Calculated properties

Within DFT-r2SCAN, La4AuC in C2/c, no. 15 is found to have an absorption of a small sphere in water (400 to 700 nm) of 23 μm²/μm³ and an absorption of a small sphere in water (700 to 1350 nm) of 6.3 μm²/μm³.
Zr5Sn2Si2 in Cmce, no. 64 was studied in DFT-r2SCAN, where its absorption of a small sphere in water (400 to 700 nm) equals 14 μm²/μm³ and its absorption of a small sphere in water (700 to 1350 nm) equals 5.7 μm²/μm³.
Within DFT-r2SCAN, Zr6SnBi in Pm-3, no. 200 is found to have an absorption of a small sphere in water (400 to 700 nm) of 17 μm²/μm³ and an absorption of a small sphere in water (700 to 1350 nm) of 5.5 μm²/μm³.
Nb2IrPd in P4/mmm, no. 123 was studied in DFT-r2SCAN, where its absorption of a small sphere in water (400 to 700 nm) equals 11 μm²/μm³ and its absorption of a small sphere in water (700 to 1350 nm) equals 3.6 μm²/μm³.
ErVB4 in Pbam, no. 55 was studied in DFT-r2SCAN, where its absorption of a small sphere in water (400 to 700 nm) equals 14 μm²/μm³ and its absorption of a small sphere in water (700 to 1350 nm) equals 5.0 μm²/μm³.
Within DFT-r2SCAN, Rh2AgZn3 in Cmmm, no. 65 is found to have an absorption of a small sphere in water (400 to 700 nm) of 20 μm²/μm³ and an absorption of a small sphere in water (700 to 1350 nm) of 5.1 μm²/μm³.
TiTaCo2 in P4/mmm, no. 123 was studied in DFT-r2SCAN, where its absorption of a small sphere in water (400 to 700 nm) equals 8.9 μm²/μm³ and its absorption of a small sphere in water (700 to 1350 nm) equals 5.7 μm²/μm³.
Y3Ga11 in Immm, no. 71 was studied in DFT-r2SCAN, where its absorption of a small sphere in water (400 to 700 nm) equals 10 μm²/μm³ and its absorption of a small sphere in water (700 to 1350 nm) equals 2.9 μm²/μm³.
Y3Co2In in P4/mmm was studied in DFT-r2SCAN, where its absorption of a small sphere in water (400 to 700 nm) equals 12 μm²/μm³ and its absorption of a small sphere in water (700 to 1350 nm) equals 6.6 μm²/μm³.
SrAu4In5 in C2/m was studied in DFT-r2SCAN, where its absorption of a small sphere in water (400 to 700 nm) equals 17 μm²/μm³ and its absorption of a small sphere in water (700 to 1350 nm) equals 3.9 μm²/μm³.
Within DFT-r2SCAN, Hf4InAsN2 in P-6m2 is found to have an absorption of a small sphere in water (400 to 700 nm) of 14 μm²/μm³ and an absorption of a small sphere in water (700 to 1350 nm) of 5.1 μm²/μm³.
Within DFT-r2SCAN, Sc4Ag3Al in R-3m, no. 166 is found to have an absorption of a small sphere in water (400 to 700 nm) of 23 μm²/μm³ and an absorption of a small sphere in water (700 to 1350 nm) of 9.9 μm²/μm³.
Within DFT-r2SCAN, SrMg2Zn4 in I4/mmm, no. 139 is found to have an absorption of a small sphere in water (400 to 700 nm) of 10 μm²/μm³ and an absorption of a small sphere in water (700 to 1350 nm) of 2.7 μm²/μm³.
Nb2VMo3 in P4/mmm, no. 123 was studied in DFT-r2SCAN, where its absorption of a small sphere in water (400 to 700 nm) equals 11 μm²/μm³ and its absorption of a small sphere in water (700 to 1350 nm) equals 3.8 μm²/μm³.
Ca3Ni4B4N3 in I4/mmm, no. 139 was studied in DFT-r2SCAN, where its absorption of a small sphere in water (400 to 700 nm) equals 23 μm²/μm³ and its absorption of a small sphere in water (700 to 1350 nm) equals 7.4 μm²/μm³.
Ti3Si2 in P4/mbm, no. 127 was studied in DFT-r2SCAN, where its absorption of a small sphere in water (400 to 700 nm) equals 14 μm²/μm³ and its absorption of a small sphere in water (700 to 1350 nm) equals 5.6 μm²/μm³.
Within DFT-r2SCAN, Ti2Mo in C2/m, no. 12 is found to have an absorption of a small sphere in water (400 to 700 nm) of 11 μm²/μm³ and an absorption of a small sphere in water (700 to 1350 nm) of 4.3 μm²/μm³.
Within DFT-r2SCAN, ZnAl2 in P-3m1, no. 164 is found to have an absorption of a small sphere in water (400 to 700 nm) of 3.6 μm²/μm³ and an absorption of a small sphere in water (700 to 1350 nm) of 1.1 μm²/μm³.
Sr3Mg2In7 in R-3m, no. 166 was studied in DFT-r2SCAN, where its absorption of a small sphere in water (400 to 700 nm) equals 15 μm²/μm³ and its absorption of a small sphere in water (700 to 1350 nm) equals 3.9 μm²/μm³.
MoNiIr2 in Pmmn, no. 59 was studied in DFT-r2SCAN, where its absorption of a small sphere in water (400 to 700 nm) equals 6.1 μm²/μm³ and its absorption of a small sphere in water (700 to 1350 nm) equals 2.7 μm²/μm³.
Within DFT-r2SCAN, TiNbAl6 in P4/mmm, no. 123 is found to have an absorption of a small sphere in water (400 to 700 nm) of 8.1 μm²/μm³ and an absorption of a small sphere in water (700 to 1350 nm) of 3.4 μm²/μm³.
BaTaS3 in Pm-3m, no. 221 was studied in DFT-r2SCAN, where its absorption of a small sphere in water (400 to 700 nm) equals 5.5 μm²/μm³ and its absorption of a small sphere in water (700 to 1350 nm) equals 22 μm²/μm³.
Within r²SCAN+rVV10, Zr2AsTe2 in R-3m, no. 166 is found to have an absorption of a small sphere in water (400 to 700 nm) of 11 μm²/μm³ and an absorption of a small sphere in water (700 to 1350 nm) of 8.4 μm²/μm³.
Within DFT-r2SCAN, Sr2Cu6Zn3 in R-3c, no. 167 is found to have an absorption of a small sphere in water (400 to 700 nm) of 23 μm²/μm³ and an absorption of a small sphere in water (700 to 1350 nm) of 4.9 μm²/μm³.